DFT results

4H-silicon carbide in #186, Fe_{Si} defect, 4H phase, neutral defect on the Si h site by DFT (r2SCAN) -> Fe off-site displacement Δr 0.01 Å
gallium nitride, Fe_{Ga} defect, q = +1, 4 unpaired spins by DFT (r2SCAN) -> Fe off-site displacement Δr 0.01 Å
BN in F-43m, Fe on B's site, charge +1 by DFT (r2SCAN) -> Fe off-site displacement Δr 0.00 Å